Formula; Symmetry; Functional; Result
CsK2TaPo4; I-42m; r2SCAN+rVV10; "average Bader charge of Cs 0.73 e; average Bader charge of K 0.80 e; average Bader charge of Ta 1.30 e; average Bader charge of Po -0.91 e"
La3Y2Sn3; P63/mcm; r²SCAN; "average Bader charge of La 1.15 e; average Bader charge of Y 1.43 e; average Bader charge of Sn -2.08 e"
Ca5 Mn1 O6; C2/m, No. 12; r2SCAN+U; "average Bader charge of Ca 1.52 e; average Bader charge of Mn 1.45 e; average Bader charge of O -1.51 e"
Br6 Cr1 Cs2 K1; Fm-3m, No. 225; r2SCAN+U+rVV10; "average Bader charge of Cs 0.87 e; average Bader charge of K 0.82 e; average Bader charge of Cr 1.52 e; average Bader charge of Br -0.68 e"
Br2 Cl6 K3 W1; C2/m, No. 12; r2SCAN+U+rVV10; "average Bader charge of K 0.86 e; average Bader charge of W 2.38 e; average Bader charge of Br -0.82 e; average Bader charge of Cl -0.56 e"
O12 Rb2 Si4 U1; P-1, No. 2; r²SCAN; "average Bader charge of Rb 0.90 e; average Bader charge of U 3.08 e; average Bader charge of Si 3.34 e; average Bader charge of O -1.52 e"
Ba1 Sb1 Tl2; P4mm, No. 99; r2SCAN+rVV10; "average Bader charge of Ba 1.27 e; average Bader charge of Tl -0.10 e; average Bader charge of Sb -1.06 e"
TiIr; Cmcm; r²SCAN; "average Bader charge of Ti 1.51 e; average Bader charge of Ir -1.51 e"
Ni5 S2 Sn1; I4/mmm, No. 139; r2SCAN+rVV10; "average Bader charge of Ni 0.10 e; average Bader charge of Sn 0.57 e; average Bader charge of S -0.52 e"
S3 Zr2; P-31c, No. 163; r²SCAN; "average Bader charge of Zr 1.91 e; average Bader charge of S -1.27 e"
Ag2VF7; C2/c; r²SCAN; "average Bader charge of Ag 0.87 e; average Bader charge of V 2.58 e; average Bader charge of F -0.62 e"
As3 Sb1 Sn2 Zn2; C2, No. 5; r2SCAN+rVV10; "average Bader charge of Zn 0.52 e; average Bader charge of Sn 0.70 e; average Bader charge of Sb -0.36 e; average Bader charge of As -0.69 e"
Hf2NbGa; P4/mmm; r²SCAN; "average Bader charge of Hf 0.86 e; average Bader charge of Nb -0.55 e; average Bader charge of Ga -1.18 e"
Cu5Ag; Cmmm; r²SCAN; "average Bader charge of Cu 0.04 e; average Bader charge of Ag -0.18 e"
C13H11Br2NO; P-1, No. 2; r2SCAN+rVV10; "average Bader charge of C 0.08 e; average Bader charge of H 0.21 e; average Bader charge of O -1.24 e; average Bader charge of N -1.37 e; average Bader charge of Br -0.39 e"
Br4 I1 Mn1; C2/c, No. 15; r2SCAN+U+rVV10; "average Bader charge of Mn 1.38 e; average Bader charge of I 0.44 e; average Bader charge of Br -0.46 e"
Au2 Ba1 Te2; Pnma, No. 62; r2SCAN+rVV10; "average Bader charge of Ba 1.41 e; average Bader charge of Au -0.37 e; average Bader charge of Te -0.34 e"
C1 Ca1 N2; P2_1/c, No. 14; r²SCAN; "average Bader charge of Ca 1.60 e; average Bader charge of C 1.71 e; average Bader charge of N -1.66 e"
Ba2GeSb2; P21/c; r2SCAN+rVV10; "average Bader charge of Ba 1.29 e; average Bader charge of Ge -0.30 e; average Bader charge of Sb -1.14 e"
Ni2 Pd1 Ru1; P4/mmm, No. 123; r²SCAN; "average Bader charge of Ni 0.12 e; average Bader charge of Ru 0.00 e; average Bader charge of Pd -0.25 e"
Cl18 Nb6 Rb2 V1; R-3, No. 148; r2SCAN+U; "average Bader charge of Rb 0.89 e; average Bader charge of Nb 1.39 e; average Bader charge of V 1.49 e; average Bader charge of Cl -0.65 e"
C1 Ce1 N4 U4; R-3m, No. 166; r²SCAN; "average Bader charge of Ce 1.56 e; average Bader charge of U 1.82 e; average Bader charge of C -1.86 e; average Bader charge of N -1.74 e"
Ca2 Hf1 S4; Pbam, No. 55; r²SCAN; "average Bader charge of Ca 1.53 e; average Bader charge of Hf 2.30 e; average Bader charge of S -1.34 e"
C8H21NO3Se; P-1; r2SCAN+rVV10; "average Bader charge of C 0.10 e; average Bader charge of H 0.08 e; average Bader charge of O -1.15 e; average Bader charge of N -0.99 e; average Bader charge of Se 1.96 e"
Co1 La1 Sr1 Y2; P4/mmm, No. 123; r²SCAN; "average Bader charge of Sr 0.95 e; average Bader charge of La 0.59 e; average Bader charge of Y 0.59 e; average Bader charge of Co -2.72 e"
Ag1 Y4 Zn3; R-3m, No. 166; r²SCAN; "average Bader charge of Y 1.52 e; average Bader charge of Ag -1.64 e; average Bader charge of Zn -1.47 e"
Mn1 Nb1 O6 Sr2; I4/m, No. 87; r2SCAN+U; "average Bader charge of Sr 1.63 e; average Bader charge of Mn 1.87 e; average Bader charge of Nb 2.82 e; average Bader charge of O -1.33 e"
BaSO3; P21/m; r²SCAN; "average Bader charge of Ba 1.68 e; average Bader charge of S 2.58 e; average Bader charge of O -1.42 e"
Rb2KNaBr4; P2/m; r2SCAN+rVV10; "average Bader charge of Rb 0.83 e; average Bader charge of K 0.83 e; average Bader charge of Na 0.89 e; average Bader charge of Br -0.85 e"
Br18 Cs2 Eu1 Nb6; R-3, No. 148; r2SCAN+rVV10; "average Bader charge of Cs 0.86 e; average Bader charge of Eu 1.62 e; average Bader charge of Nb 1.23 e; average Bader charge of Br -0.59 e"
tetragonal beta-Bi2O3; -; r²SCAN; "average Bader charge of Bi 1.88 e; average Bader charge of O -1.25 e"
Al12 Sr1; I4/mmm, No. 139; r²SCAN; "average Bader charge of Sr 1.29 e; average Bader charge of Al -0.11 e"